MgHg3SeTe3 in Pmm2, #25 was studied in PBEsol, where its bulk modulus B equals 42 GPa.
Within PET-OMat-S (machine-learned potential), Ti2Co3NiSiGe3 in P1, #1 is found to have a bulk modulus B of 153 GPa.
Within PET-OMAD-S (machine-learned potential), Ba3SrSeTe3 in Amm2, #38 is found to have a bulk modulus B of 34 GPa.
Ag2GaBO4 in I-4, #82 was studied in r2SCAN, where its bulk modulus B equals 154 GPa.
Within PET-MAD-S 1.6+D3(BJ) (machine-learned potential), FrZnI3 in Cmc2_1, #36 is found to have a bulk modulus B of 11 GPa.
Within PBEsol, Y3Au2Ga in P4/mmm, #123 is found to have a bulk modulus B of 87 GPa.
Within PET-MAD-S 1.6 (machine-learned potential), MgPd7Sb2As2 in C2/m, #12 is found to have a bulk modulus B of 102 GPa.
Within r2SCAN+rVV10, ordered Si2Se0.5S0.5 in P-1, #2 is found to have a bulk modulus B of 40 GPa.